1. H-terminated Si(100)-(2×1) with one H per dimer atom, reaction Si-H* + Pt(acac)2 → Si-Pt(acac)* + Hacac (ligand exchange on a hydrogen-ended surface), 1.18 nm² surface cell: RPBE//r²SCAN+rVV10 (remark: not checked against measurements) adsorption energy E_ads of the reactant (negative = exothermic) 0.46 eV, E(separated products) − E(separated reactants) -0.20 eV, energy of the adsorbed products relative to the separated reactants, prior to desorption 0.47 eV, energy required to desorb the gaseous product -0.67 eV
2. β-Si3N4(0001) surface with 6.0 NH2 groups and 6.0 NH groups per nm², etch step (*N)2(*NH)SiF + HF(g) → (*N)2SiF2···*NH2 (HF adding across the Si-N back bond (to *NH); biaxially strained by -4%), 1.38 nm² supercell: rev-vdW-DF2//r²SCAN+rVV10 (remark: not checked against measurements) adsorption energy E_ads before reaction (negative = exothermic) -0.83 eV
3. (111) surface of germanium with one H atop every top-layer Ge atom, etch step (*Ge)3GeI + HI(g) → (*Ge)2GeI2 + *GeH (HI breaking the Ge-Ge back bond), surface unit cell of 1.25 nm²: HSE06-D3(BJ)//r²SCAN+rVV10 (remark: not checked against measurements) E_ads before reaction (negative = bound) -0.34 eV, ΔE (separated reactants → product, best site) 0.55 eV
4. α-cristobalite SiO2(101) with 4.9 × 10¹⁴ F atoms per cm², ligand transfer F* + B(OCH3)3 → OCH3* + BF(OCH3)2, which hands OCH3 to a top Si atom (originally bonded to 3 O and 1 F), surface unit cell of 1.63 nm²: RPBE//r²SCAN+rVV10 (remark: not checked against measurements) E_ads before reaction (negative = bound) 0.46 eV, E_rxn, isolated reactants to isolated products 0.19 eV, ΔE_rxn (separated reactants → adsorbed products, before desorption) 0.44 eV, energy change on desorption of the gaseous product -0.26 eV